At the LDA level, a neutral Re monovacancy (V_Re) in tetragonal ReSTe [No. 119] (pure-element reservoirs, 24-atom supercell) (remark: doubtful: it includes the strain energy of another functional's geometry) shows a formation enthalpy of 2.42 eV. At the PET-OMat-S (machine-learned potential) level, a neutral Zn monovacancy (V_Zn) in stannite CZGS (pure-element reservoirs, 32-atom supercell) shows a formation enthalpy of 1.95 eV. At the PBE+D3(BJ) level, a neutral W monovacancy (V_W) in hexagonal ordered W0.5Mo0.5SSe [No. 187] (pure-element reservoirs, 24-atom supercell) shows a formation enthalpy of 6.30 eV. At the PBE level, a neutral N monovacancy (V_N) (site 2 of 3) in rhombohedral Zr6CN3 [No. 146] (pure-element reservoirs, 30-atom supercell) shows a formation enthalpy of 3.56 eV. According to LDA, a neutral As monovacancy (V_As) (next to 4 Ga) in rhombohedral ordered Ga0.5Al0.5As [No. 160] (pure-element reservoirs, 32-atom supercell) (remark: doubtful: it includes the strain energy of another functional's geometry) has a formation enthalpy of 3.23 eV. At the MACE-MPA-0 (machine-learned potential) level, a neutral O monovacancy (V_O) (site 2 of 3) in monoclinic Mg6O5S [No. 10] (pure-element reservoirs, 24-atom supercell) shows a formation enthalpy of 6.82 eV. According to LDA, a neutral Se interstitial (Se_i) in orthorhombic ordered CuSe0.5Te0.5 [No. 25] (pure-element reservoirs, 32-atom supercell) (remark: doubtful: it includes the strain energy of another functional's geometry) has a formation enthalpy of 1.29 eV. At the r2SCAN+SOC level, neutral interstitial C (C_i) in rhombohedral MoIr [No. 166] (Ir-rich environment, 32 atoms per supercell) (remark: doubtful: it includes the strain energy of another functional's geometry) shows a formation enthalpy of 1.13 eV. At the PBEsol level, a neutral Sn vacancy (next to 3 Se and 3 Te) in Sn3Se2Te [P-3m1] (24-atom cell, from the pure elements) shows a formation enthalpy of 0.92 eV. According to LDA, a neutral W vacancy in WMoSe3Te [P3m1] (24-atom cell, from the pure elements) (remark: doubtful: it includes the strain energy of another functional's geometry) has a formation enthalpy of 3.42 eV. According to r²SCAN, a neutral Zn vacancy (site 3 of 5) in CdZn5Se5Te [Cm] (36-atom cell, from the pure elements) has a formation enthalpy of 3.50 eV. At the MACE-MPA-0 (machine-learned potential) level, a neutral Cd-on-Mg antisite defect (Cd_Mg) in orthorhombic ordered Mg0.5Cd0.5Se0.25Te0.75 [No. 47] (pure-element reservoirs, 32-atom supercell) shows a formation enthalpy of 1.10 eV.